Calculated properties

crystal	symmetry	method	electronic DOS in a window of about ±0.2 eV centered on the Fermi energy [states/eV per atom]	average band velocity magnitude at E$_{F}$ [10⁵ m/s]	spin polarization near the Fermi level [%]	largest single-site spin moment (m$_{max}$) [Bohr magnetons]
Zn$_{2}$SmNd	Fm$\bar{3}$m	DFT (PBEsol)	3.853	0.865	84.77	5.670